Relaxed structures from a DFT study of interstitial He at the Si core of the 90° Shockley partial in SiC (F-43m)

They can include metastable forms and reference structures, such as a clean host or a free molecule. Learned potentials proposed many of the starting structures, and made any amorphous part.

The defect in the dipole's cell (C288HeSi288, charge +2), relaxed in r2SCAN:
577
Lattice="15.0888 -15.1411 0.0158 16.9147 15.1411 -0.0209 0 0 12.3218" pbc="T T T"
C 12.054 -10.414 0.01
C 8.442 -7.884 0.017
C 13.823 -7.882 0.008
C 19.139 -7.872 0.007
Si 15.606 -7.253 0.007
Si 20.907 -7.253 0.006
Si 10.238 -7.243 0.008
C 15.643 -5.363 0.009
C 20.928 -5.383 0.011
Si 22.7 -4.784 0.025
Si 6.597 -4.706 0.01
Si 12.086 -4.716 0.009
Si 17.432 -4.734 0.007
C 22.752 -2.9 0.026
C 27.844 -2.915 0.007
C 6.517 -2.804 0.003
C 12.183 -2.819 0.013
C 17.536 -2.846 0.005
Si 14.029 -2.198 0.012
C 2.597 -0.317 0
C 14.275 -0.313 0.018
Si 16.088 0.325 0
C 16.274 2.211 0.003
C 27.269 2.158 0.004
C 11.073 2.351 -0.003
Si 18.081 2.842 -0.002
Si 29.042 2.83 -0.009
Si 12.83 2.906 0.003
C 18.152 4.732 0.003
C 23.549 4.68 0.029
C 12.867 4.768 0.009
Si 25.351 5.326 0.004
Si 14.632 5.381 0.005
Si 19.95 5.35 0.006
C 9.34 7.247 0
C 19.965 7.249 0.003
C 14.634 7.256 0.008
Si 11.105 7.858 0.022
Si 16.399 7.886 0.001
Si 21.754 7.878 0.006
C 11.081 9.718 0.049
C 16.359 9.772 -0.005
C 21.727 9.784 -0.005
Si 12.826 10.358 0.006
Si 18.12 10.401 -0.01
Si 10.919 0.51 0.136
Si 23.544 2.753 0.066
Si 24.522 -2.322 0.171
C 25.057 -0.499 0.606
Si 8.818 0.552 1.134
C 26.591 -0.493 1.315
C 13.054 -12.935 1.544
Si 14.811 -12.293 1.545
C 14.739 -10.405 1.547
C 20.037 -10.376 1.535
Si 16.503 -9.767 1.545
C 11.129 -7.885 1.549
C 16.491 -7.884 1.547
C 21.778 -7.889 1.545
Si 12.928 -7.254 1.55
Si 18.261 -7.25 1.546
C 18.292 -5.37 1.547
C 7.544 -5.304 1.548
Si 20.067 -4.753 1.549
Si 9.357 -4.663 1.518
C 20.148 -2.87 1.543
C 3.792 -2.838 1.548
C 9.387 -2.709 1.474
Si 11.324 -2.158 1.541
Si 16.696 -2.205 1.544
C 22.17 -0.383 1.491
C 5.273 -0.292 1.537
C 16.931 -0.319 1.531
Si 3.414 0.349 1.519
Si 18.761 0.31 1.502
Si 30.169 0.313 1.507
C 3.263 2.231 1.523
C 13.64 2.222 1.548
C 18.959 2.198 1.531
C 8.46 2.34 1.459
Si 20.795 2.802 1.535
Si 4.983 2.908 1.484
Si 15.427 2.852 1.545
Si 10.213 2.971 1.521
C 15.493 4.736 1.546
C 20.845 4.706 1.544
C 26.244 4.665 1.539
C 10.222 4.807 1.542
Si 6.702 5.4 1.513
Si 11.995 5.392 1.547
Si 17.275 5.365 1.543
C 22.665 7.247 1.549
C 17.286 7.255 1.542
Si 13.749 7.877 1.549
Si 19.066 7.88 1.54
C 13.712 9.752 1.55
C 19.031 9.777 1.534
Si 15.46 10.395 1.536
Si 20.806 10.403 1.532
C 15.369 12.281 1.522
Si 17.104 12.927 1.518
C 16.89 14.821 1.511
Si 11.129 -9.805 1.552
Si 23.547 -7.289 1.553
Si 7.543 -7.242 1.558
C 12.963 -5.351 1.552
C 23.541 -5.445 1.562
Si 25.291 -4.835 1.627
Si 14.771 -4.73 1.55
C 14.875 -2.837 1.554
Si 21.924 -2.272 1.556
Si 26.964 -2.328 1.555
Si 5.554 -2.215 1.556
C 11.712 -0.294 1.61
Si 13.488 0.336 1.574
Si 26.268 2.725 1.551
Si 22.653 5.322 1.568
C 11.989 7.249 1.559
C 25.262 -2.993 1.717
He 7.317 -1.083 1.698
C 24.384 2.106 1.657
Si 23.919 0.232 1.87
C 29.28 -0.336 3.008
C 8.941 -0.237 2.967
Si 21.34 0.268 3.02
Si 27.399 0.265 2.962
Si 7.612 2.93 3.009
C 15.72 -12.925 3.084
Si 17.46 -12.276 3.082
C 12.051 -10.422 3.088
C 17.397 -10.4 3.084
Si 13.832 -9.781 3.086
Si 19.148 -9.758 3.08
C 8.441 -7.888 3.097
C 13.823 -7.886 3.088
C 19.134 -7.891 3.085
Si 15.606 -7.255 3.087
Si 20.896 -7.272 3.084
Si 10.234 -7.236 3.086
C 15.644 -5.366 3.088
C 20.903 -5.418 3.088
C 10.253 -5.3 3.077
Si 22.669 -4.844 3.095
Si 6.638 -4.677 3.097
Si 12.079 -4.708 3.092
Si 17.431 -4.735 3.086
C 22.675 -3.02 3.092
C 27.847 -2.902 3.102
C 12.159 -2.804 3.104
C 17.533 -2.848 3.084
C 6.615 -2.73 3.1
Si 2.858 -2.211 3.085
Si 14.025 -2.194 3.097
Si 19.326 -2.224 3.08
Si 8.568 -2.148 3.073
C 2.633 -0.31 3.074
C 14.286 -0.308 3.116
C 19.544 -0.336 3.059
Si 0.813 0.326 3.065
Si 16.105 0.325 3.089
Si 10.863 0.391 3.107
Si 5.775 0.508 3.07
C 16.282 2.212 3.082
C 21.658 2.155 3.098
C 27.244 2.163 3.064
C 5.854 2.307 3.055
C 11.008 2.26 3.07
Si 18.088 2.84 3.076
Si 29.031 2.819 3.058
Si 12.801 2.869 3.082
C 12.846 4.743 3.089
C 18.157 4.733 3.08
C 23.545 4.679 3.129
C 7.583 4.777 3.056
Si 25.351 5.322 3.086
Si 9.346 5.407 3.077
Si 14.623 5.368 3.085
Si 19.955 5.351 3.084
C 14.628 7.247 3.087
C 9.336 7.253 3.087
C 19.972 7.257 3.08
Si 11.108 7.852 3.105
Si 16.396 7.882 3.082
Si 21.765 7.889 3.085
C 11.089 9.701 3.132
C 16.358 9.77 3.077
C 21.751 9.812 3.074
Si 12.826 10.361 3.096
Si 18.12 10.401 3.073
C 18.023 12.295 3.062
Si 14.463 12.917 3.054
Si 23.533 2.754 3.186
Si 24.355 -2.347 3.269
C 23.843 -0.514 3.733
C 22.303 -0.503 4.406
C 26.733 -0.38 4.546
Si 8.416 0.534 4.521
C 13.041 -12.938 4.619
Si 14.806 -12.297 4.623
C 14.736 -10.409 4.627
C 20.04 -10.373 4.624
Si 11.148 -9.783 4.629
Si 16.501 -9.77 4.626
C 11.139 -7.873 4.625
C 16.488 -7.887 4.627
C 21.78 -7.883 4.624
Si 18.258 -7.253 4.624
Si 23.548 -7.277 4.642
Si 7.543 -7.247 4.64
Si 12.934 -7.25 4.627
C 12.969 -5.351 4.626
C 18.287 -5.377 4.627
C 23.544 -5.427 4.648
C 7.547 -5.314 4.637
Si 20.06 -4.766 4.626
Si 9.362 -4.684 4.633
Si 14.775 -4.731 4.628
C 20.134 -2.894 4.624
C 3.815 -2.827 4.621
C 14.883 -2.84 4.629
C 9.401 -2.74 4.643
Si 21.906 -2.328 4.614
Si 26.958 -2.271 4.632
Si 5.595 -2.198 4.619
Si 16.699 -2.205 4.625
C 5.299 -0.289 4.62
C 16.934 -0.319 4.624
Si 18.742 0.314 4.606
Si 30.15 0.311 4.566
Si 3.425 0.356 4.615
C 3.271 2.233 4.607
C 13.634 2.227 4.626
C 18.947 2.203 4.62
C 8.45 2.328 4.59
Si 20.776 2.816 4.623
Si 26.339 2.805 4.637
Si 4.99 2.913 4.631
Si 10.229 2.942 4.617
Si 15.429 2.851 4.622
C 15.493 4.737 4.625
C 20.838 4.717 4.628
C 26.279 4.71 4.622
C 10.217 4.785 4.618
Si 6.704 5.405 4.601
Si 11.994 5.385 4.633
Si 17.277 5.365 4.622
C 11.987 7.243 4.642
C 17.289 7.256 4.621
C 22.662 7.253 4.631
Si 13.75 7.873 4.63
Si 19.069 7.882 4.62
C 13.716 9.745 4.629
C 19.037 9.781 4.613
Si 15.461 10.397 4.616
Si 20.814 10.41 4.613
C 15.37 12.288 4.601
Si 17.107 12.93 4.599
C 16.894 14.824 4.577
Si 25.3 -4.823 4.686
C 25.277 -2.973 4.741
Si 11.299 -2.162 4.659
C 11.558 -0.264 4.692
Si 13.447 0.349 4.651
C 24.558 2.141 4.741
Si 22.646 5.333 4.65
Si 24.987 0.259 4.954
C 7.825 -0.3 6.041
Si 8.328 -2.174 6.129
C 19.631 -0.339 6.106
C 29.363 -0.338 6.121
Si 0.818 0.327 6.146
Si 21.513 0.259 6.05
Si 27.566 0.264 6.079
C 21.689 2.156 6.139
C 5.885 2.26 6.147
Si 7.59 2.961 6.142
C 7.582 4.8 6.139
C 18.037 12.302 6.142
Si 14.469 12.909 6.141
C 15.717 -12.926 6.161
Si 17.459 -12.279 6.169
C 12.055 -10.414 6.17
C 17.399 -10.398 6.163
Si 13.835 -9.777 6.169
Si 19.148 -9.74 6.162
C 8.443 -7.887 6.18
C 13.823 -7.882 6.169
C 19.139 -7.872 6.162
Si 15.607 -7.253 6.168
Si 20.907 -7.25 6.165
Si 10.24 -7.248 6.168
C 15.643 -5.363 6.17
C 20.927 -5.381 6.169
C 10.271 -5.332 6.158
Si 22.7 -4.783 6.186
Si 6.601 -4.713 6.176
Si 12.09 -4.719 6.167
Si 17.432 -4.734 6.167
C 22.752 -2.9 6.187
C 27.845 -2.914 6.168
C 6.53 -2.811 6.172
C 12.192 -2.821 6.168
C 17.537 -2.845 6.166
Si 2.882 -2.206 6.167
Si 14.036 -2.198 6.169
Si 19.337 -2.221 6.156
C 2.662 -0.31 6.163
C 14.286 -0.312 6.168
Si 16.095 0.325 6.156
Si 6.067 0.381 6.185
C 16.277 2.212 6.163
C 27.27 2.158 6.165
C 11.079 2.36 6.165
Si 18.082 2.843 6.158
Si 23.544 2.753 6.227
Si 29.043 2.83 6.152
Si 12.838 2.911 6.171
C 18.153 4.733 6.164
C 23.549 4.68 6.19
C 12.87 4.772 6.172
Si 25.351 5.325 6.166
Si 9.349 5.404 6.161
Si 14.636 5.384 6.168
Si 19.951 5.352 6.167
C 9.341 7.249 6.164
C 14.637 7.259 6.169
C 19.966 7.252 6.164
Si 11.107 7.86 6.185
Si 16.403 7.89 6.162
Si 21.755 7.88 6.168
C 11.081 9.719 6.211
C 16.365 9.778 6.157
C 21.731 9.787 6.157
Si 12.827 10.359 6.168
Si 18.128 10.408 6.154
Si 24.522 -2.321 6.332
Si 10.931 0.521 6.301
C 25.056 -0.499 6.767
Si 8.817 0.52 7.386
C 26.59 -0.492 7.476
C 9.412 -2.74 7.627
C 8.456 2.326 7.645
C 13.056 -12.934 7.702
Si 14.814 -12.293 7.706
C 14.74 -10.405 7.706
C 20.033 -10.363 7.69
Si 11.13 -9.806 7.713
Si 16.504 -9.768 7.706
C 11.13 -7.888 7.711
C 16.492 -7.884 7.707
C 21.776 -7.876 7.703
Si 12.929 -7.255 7.711
Si 23.547 -7.284 7.717
Si 7.544 -7.241 7.722
Si 18.261 -7.249 7.706
C 12.964 -5.35 7.713
C 18.292 -5.37 7.707
C 23.542 -5.441 7.723
C 7.55 -5.302 7.712
Si 20.067 -4.751 7.709
Si 9.368 -4.676 7.679
Si 14.772 -4.729 7.711
C 20.148 -2.869 7.704
C 3.828 -2.816 7.713
C 14.876 -2.835 7.714
Si 21.923 -2.271 7.717
Si 26.964 -2.327 7.716
Si 5.608 -2.153 7.729
Si 11.339 -2.156 7.695
Si 16.697 -2.204 7.705
C 22.17 -0.382 7.652
C 16.931 -0.318 7.691
Si 3.484 0.348 7.716
Si 13.503 0.335 7.724
Si 18.761 0.311 7.662
Si 30.176 0.314 7.663
C 3.264 2.23 7.686
C 13.649 2.223 7.708
C 18.96 2.199 7.692
Si 26.268 2.725 7.712
Si 20.796 2.803 7.696
Si 4.978 2.915 7.682
Si 15.432 2.854 7.706
Si 10.212 2.963 7.701
C 15.496 4.739 7.707
C 20.846 4.708 7.705
C 26.244 4.664 7.7
C 10.222 4.804 7.707
Si 22.654 5.324 7.729
Si 6.695 5.417 7.678
Si 11.996 5.391 7.712
Si 17.278 5.369 7.704
C 11.99 7.249 7.721
C 22.667 7.25 7.711
C 17.291 7.26 7.703
Si 13.75 7.878 7.711
Si 19.071 7.888 7.702
C 13.714 9.753 7.711
C 19.041 9.787 7.696
Si 15.463 10.397 7.697
Si 20.82 10.423 7.697
C 15.373 12.283 7.682
Si 17.11 12.929 7.679
C 16.902 14.822 7.662
Si 25.291 -4.833 7.789
C 5.338 -0.259 7.752
C 11.745 -0.295 7.755
C 24.384 2.106 7.818
C 25.262 -2.992 7.877
Si 23.919 0.232 8.031
C 9.108 -0.279 9.071
Si 27.401 0.266 9.12
C 15.716 -12.926 9.243
Si 17.459 -12.282 9.246
C 12.051 -10.422 9.249
C 17.396 -10.401 9.245
Si 13.833 -9.781 9.247
Si 19.146 -9.754 9.242
C 13.823 -7.885 9.249
C 19.132 -7.886 9.245
Si 15.607 -7.255 9.248
Si 20.894 -7.267 9.245
Si 10.236 -7.237 9.248
C 15.644 -5.365 9.249
C 20.903 -5.414 9.249
C 10.256 -5.305 9.239
Si 17.431 -4.735 9.248
C 17.532 -2.848 9.246
Si 2.862 -2.203 9.242
Si 19.325 -2.224 9.242
Si 8.598 -2.112 9.193
C 2.622 -0.309 9.228
C 19.542 -0.336 9.221
C 29.282 -0.335 9.164
Si 0.819 0.324 9.22
Si 21.339 0.268 9.182
C 11.02 2.242 9.229
C 16.285 2.212 9.243
C 27.245 2.163 9.224
C 5.826 2.355 9.223
Si 18.089 2.841 9.237
Si 29.032 2.82 9.218
Si 12.798 2.862 9.244
Si 7.577 2.967 9.187
C 12.848 4.739 9.249
C 18.159 4.735 9.242
C 7.58 4.812 9.208
Si 25.352 5.323 9.248
Si 9.345 5.412 9.241
Si 14.623 5.367 9.247
Si 19.957 5.355 9.245
C 14.629 7.246 9.248
C 9.339 7.259 9.248
C 19.977 7.263 9.241
Si 16.397 7.883 9.243
Si 21.771 7.898 9.246
C 16.359 9.77 9.237
C 21.762 9.827 9.236
Si 18.122 10.403 9.233
C 18.025 12.294 9.221
Si 14.464 12.917 9.213
C 8.442 -7.887 9.259
Si 22.669 -4.841 9.256
Si 12.08 -4.706 9.253
Si 6.65 -4.648 9.256
C 22.675 -3.018 9.253
C 27.848 -2.901 9.262
C 12.161 -2.802 9.264
C 6.646 -2.669 9.252
Si 14.025 -2.191 9.257
C 14.287 -0.307 9.277
Si 16.104 0.326 9.25
Si 10.876 0.354 9.267
C 21.658 2.156 9.259
Si 23.533 2.755 9.347
C 23.546 4.679 9.29
Si 11.109 7.854 9.267
C 11.091 9.703 9.292
Si 12.826 10.362 9.256
Si 24.356 -2.346 9.43
Si 6.015 0.506 9.356
C 23.843 -0.513 9.894
Si 8.109 0.529 10.4
C 22.303 -0.502 10.568
C 26.735 -0.38 10.706
Si 30.147 0.31 10.724
C 8.441 2.332 10.71
C 16.884 14.823 10.731
C 13.038 -12.938 10.78
Si 14.804 -12.298 10.782
C 14.735 -10.408 10.788
C 20.03 -10.362 10.79
Si 11.148 -9.782 10.791
Si 16.501 -9.77 10.785
C 11.139 -7.872 10.788
C 16.488 -7.887 10.788
C 21.778 -7.875 10.786
Si 18.258 -7.253 10.786
Si 23.547 -7.275 10.802
Si 7.542 -7.24 10.799
Si 12.934 -7.248 10.789
C 18.287 -5.377 10.789
C 23.544 -5.425 10.809
C 7.548 -5.304 10.795
C 12.968 -5.349 10.789
Si 20.06 -4.766 10.788
Si 25.3 -4.822 10.847
Si 9.362 -4.673 10.789
Si 14.774 -4.729 10.79
C 20.134 -2.894 10.786
C 3.803 -2.835 10.778
C 14.879 -2.839 10.793
C 9.402 -2.738 10.785
Si 21.906 -2.328 10.775
Si 26.959 -2.271 10.792
Si 5.567 -2.153 10.779
Si 11.296 -2.156 10.819
Si 16.696 -2.205 10.788
C 5.156 -0.285 10.807
C 16.929 -0.319 10.789
Si 3.41 0.336 10.782
Si 13.439 0.344 10.816
Si 18.739 0.315 10.768
C 3.254 2.229 10.774
C 13.637 2.224 10.788
C 18.947 2.204 10.781
Si 15.427 2.85 10.782
Si 20.776 2.817 10.784
Si 26.339 2.805 10.797
Si 4.972 2.917 10.769
Si 10.199 2.914 10.762
C 15.493 4.735 10.786
C 20.839 4.718 10.789
C 26.28 4.71 10.783
C 10.217 4.773 10.774
Si 22.647 5.335 10.811
Si 6.697 5.412 10.757
Si 11.988 5.378 10.791
Si 17.276 5.364 10.782
C 11.987 7.24 10.802
C 17.288 7.255 10.782
C 22.664 7.256 10.791
Si 13.748 7.87 10.79
Si 19.068 7.882 10.781
C 13.715 9.743 10.789
C 19.035 9.777 10.773
Si 15.459 10.396 10.776
Si 20.811 10.413 10.773
C 15.366 12.285 10.76
Si 17.102 12.928 10.755
C 25.277 -2.972 10.902
C 11.573 -0.269 10.867
C 24.558 2.141 10.902
Si 24.988 0.259 11.115
C 7.831 -0.262 12.096
Si 8.323 -2.141 12.239
Si 21.513 0.259 12.211
Si 27.566 0.264 12.241
C 15.708 -12.927 12.325
Si 17.45 -12.278 12.319
C 17.395 -10.396 12.327
Si 13.834 -9.777 12.33
Si 19.146 -9.741 12.322
C 10.266 -5.322 12.321
Si 2.857 -2.21 12.318
Si 19.336 -2.221 12.318
C 19.63 -0.339 12.267
C 29.362 -0.339 12.283
Si 0.791 0.323 12.309
Si 6.036 0.368 12.282
C 21.689 2.156 12.3
C 5.877 2.256 12.291
Si 7.588 2.951 12.254
C 7.579 4.796 12.291
Si 9.347 5.399 12.31
C 18.021 12.293 12.3
Si 14.468 12.908 12.302
